Calculated properties

Within r2SCAN+rVV10, SrGa2Cl8 (space group I-4, tetragonal) is found to have a formation energy of -1.82 eV per atom.

Within r²SCAN, Rb3TeO3F3 (space group R3, rhombohedral) is found to have a static dielectric constant of 7.0.

Within PBEsol, La2Pt (space group Pnma) is found to have a volume of 27.5 Å³ per atom.

Within r²SCAN, ZnAl2GeO6 (space group R3, rhombohedral) is found to have a formation energy of -2.50 eV per atom.